* α-B, +1.6% biaxial strain in the (11-20) plane: DFT (LDA) hole mass (harmonic mean over directions) 0.304 m_e; vs measured: unstrained B (β-rhombohedral, R-3m): hole mass = 1.8 m_e